Calculated properties

ruthenium (101̄1) surface with adsorbed NH₃, 0.93 nm² cell by RPBE//rev-vdW-DF2 => mean adsorption energy per adsorbate (negative if bound) (1.1 per nm²) -0.73 eV, mean adsorption energy per adsorbate (negative if bound) (2.2 per nm²) -0.64 eV, mean adsorption energy per adsorbate (negative if bound) (3.2 per nm²) -0.56 eV, mean adsorption energy per adsorbate (negative if bound) (4.3 per nm²) -0.44 eV, mean adsorption energy per adsorbate (negative if bound) (5.4 per nm²) -0.31 eV, mean adsorption energy per adsorbate (negative if bound) (6.5 per nm²) -0.20 eV
beta-Ga2O3 [C2/m], N migration by the interstitial mechanism, path: the lowest for long-range travel along one line, charge +3 by PBEsol (remark: a rival form or path lies close; not checked against measurements) => lowest principal value of the saddle's elastic dipole less the ground state's orientation average (positive if it expands the crystal) -3.2 eV, middle principal value of the saddle's elastic dipole less the ground state's orientation average (positive if it expands the crystal) -2.4 eV, highest principal value of the saddle's elastic dipole less the ground state's orientation average (positive if it expands the crystal) 6.0 eV
otherwise adsorbate-free Si₀.₅Ge₀.₅(001) 2×1 surface, epitaxially strained to Si (−2.0%), reaction SiCl3* → SiCl2* + Cl* (decomposition of an adsorbed fragment; the group's Cl moves to a surface Si atom that is two bonds from its site, and its Si atom bonds to a surface Ge atom that is two bonds from its site) at the two atoms of one dimer (Si-SiCl3 and Si-Cl), 2.36 nm² cell by transition-state theory on r²SCAN+rVV10 (remark: this method missed its lab check on barriers; a state with two lone dangling bonds may have a lower, spin-polarized form; one random arrangement of the alloy; the reference surface relaxed to a lower form) => log10 of the rate constant of crossing the barrier in s⁻¹ (400 °C) 7.8, log10 of the rate constant of crossing the barrier in s⁻¹ (600 °C) 9.0, log10 of the rate constant of crossing the barrier in s⁻¹ (800 °C) 9.8, log10 of the rate constant of crossing the barrier in s⁻¹ (1000 °C) 10.3
Co(CH₃N(CH₃)CH₂CHN(CH₃)CH₃)Cl₂(ad) → CoCl₂(ad) + CH₃N(CH₃)CH₂CHN(CH₃)CH₃(ad) on CoSi₂(111) (Si-terminated) by RPBE//rev-vdW-DF2 (remark: a bond is so stretched that an adsorbate may be little more than its pieces; the barrier may be far too high, as the path may not begin at the reactant's lowest pose; no saddle was found on the path) => energy of the proposed path's top above the adsorbed reactant 0.48 eV
monoclinic Mo₂As₃ [#12], r2SCAN structure, axes b < c < a by PBEsol => product ρλ of resistivity and mean free path (constant mean free path, from the conductivity's mean over directions) 31.3 ×10⁻¹⁶ Ω m²
tetragonal BaTiO₃, Cr in an interstitial position (Crᵢ) by DD-RSH-CAM (remark: the perfect host is probably unstable at 0 K; a lower state may be missing; this method missed its lab check on levels) => emission width at 300 K (electron capture at charge +3) 0.77 eV
dried amorphous SiO2, with strained, exposed Si and 1.4 free OH per nm², inhibitor layer of aniline (bound by aniline → C6H6N* + H*, opening a bond of the surface), 1.45 nm² cell by optB88-vdW//r²SCAN+rVV10 (remark: r2SCAN+rVV10 missed its lab check on layers' densities and losses; one more molecule would fit; one patch of a glass that a learned potential made; sensitive to the site; the slab has a lower form) => reaction energy per added molecule (from 0.7 to 1.4 per nm²) -1.74 eV, reaction energy per added molecule (from 1.4 to 2.1 per nm²) -1.06 eV
1H-TaS₂ monolayer, free-standing, with one top-side S point vacancy and one Bi atom by RPBE on rev-vdW-DF2 geometries (remark: the same calculation in r2SCAN+rVV10 missed its lab check) => binding energy (at its deepest site, against the free atom, positive if bound) 1.97 eV, energy relative to the free atom (at the transition state for passing through) 2.99 eV, energy relative to an adatom on the pristine sheet (at its deepest site) -0.53 eV, energy relative to an adatom on the pristine sheet (at the transition state for passing through) 4.43 eV
Si-doped polar orthorhombic (Pca2_1) Hf₀.₅Zr₀.₅O₂ with Si on 3.12% of the cation sites and uncompensated vacancies on 1.56% of the O sites, stress-free, one quasi-random Zr16Hf15SiO63 cell by r²SCAN+rVV10 (remark: not checked against measurements) => calculated band gap (counting any defect levels) 2.27 eV
antipolar Pbca phase of Hf₀.₅Zr₀.₅O₂ with Sr substituted on 3.12% of the cation sites and 1.56% of the O sites vacant for charge compensation, stress-free, one quasi-random Zr16Hf15SrO63 cell by r²SCAN+rVV10 => effective coordination number of Sr 6.3, mean bond length of Sr 2.454 Å, effective coordination number of Hf 6.7, mean bond length of Hf 2.128 Å, effective coordination number of Zr 6.7, mean bond length of Zr 2.146 Å
cation-deficient wurtzite AlN with 2.08% of cation sites vacant to compensate Si on 6.25% of cation sites, stress-free, one quasi-random Al44Si3N48 cell by r²SCAN+rVV10 => mean Born effective charge of Al (perpendicular to c) 2.54 e, mean Born effective charge of Al (along c) 2.70 e, mean Born effective charge of Si (perpendicular to c) 3.08 e, mean Born effective charge of Si (along c) 3.16 e, mean Born effective charge of N (perpendicular to c) -2.52 e, mean Born effective charge of N (along c) -2.67 e
low-density amorphous structure of InGaZnO₄ at 4.75 grams per cubic centimetre, Zn atom (with a share of the trapped electrons; neighbours O at 1.91, 2.00 and 2.12 Å; nearest metal In at 2.63 Å; 4.03 Å from the defect) at interstitial H (charge -1; as a hydroxyl; nearest metals Zn at 2.4 Å, In at 2.7 Å, Ga at 3.0 Å, Zn at 3.4 Å and Zn at 4.0 Å) by r²SCAN ΔSCF (remark: not checked against measurements; a learned potential made the glass; metals trap two of the electrons, and in HSE06 such forms are almost never as stable as charge +1; includes a lasting rearrangement of the glass; without the cell's charged background, about 0.2 eV higher per unit of positive charge) => core-level Zn 2p binding-energy shift (relative to its element's mean in the defect-free film) -0.07 eV